{"compound": "gas-phase reaction Al(CH3CH(CH3)O)(N(CH3)2)2 → Al(N(CH3)2)2(CH3CHO) + CH3", "method": "ωB97M-V//PBE0-D3(BJ) in PySCF", "remark": "not checked against measurements", "reaction enthalpy at 298 K [kJ/mol]": 357.3}
{"compound": "gas-phase reaction InMe2Cl + H2O → InMeCl(OH) + CH4", "method": "CCSD(T)//PBE0-D3(BJ)", "remark": "not checked against measurements", "reaction enthalpy at 298 K [kJ/mol]": -49.4}
{"compound": "the gas-phase abstraction Rh(MeCp)(chd) + H → Rh(cyclo[C(CH2)CHCHCHCH])(chd) + H2", "system": "chd: 1,3-cyclohexadiene", "method": "r2SCAN-D4//ωB97X-D3(BJ)", "remark": "the same calculation in ωB97M-V missed its lab check on transition metals' reaction enthalpies", "reaction enthalpy at 298 K [kJ/mol]": -68.9}
{"compound": "gas-phase reaction H2O + Si(NH2)4 → NH3 + Si(OH)(NH2)3", "system": "second reactant: a molecular model of an amino group; surface modeled: silicon nitride", "method": "r2SCAN-D4//ωB97X-D3(BJ)", "remark": "not checked against measurements", "reaction enthalpy at 298 K [kJ/mol]": -46.7}